{"compound": "K2SnCl6(110) deposited on InGaP2(100) [zincblende (110)]", "method": "r2SCAN+rVV10", "interfacial work of separation [J m-2]": 0.164, "d_min (film–substrate) [angstrom]": 2.95, "interface dipole [eV]": -0.629}
{"compound": "In0.25Ga0.75As0.625Sb0.375/GaSb on InAs(001)", "method": "HSE06+SOC", "CBO (GaSb relative to In0.25Ga0.75As0.625Sb0.375) [eV]": 0.588, "VBO (In0.25Ga0.75As0.625Sb0.375 relative to GaSb) [eV]": -0.170, "computed E_g(In0.25Ga0.75As0.625Sb0.375) [eV]": 0.192, "computed E_g(GaSb) [eV]": 0.610}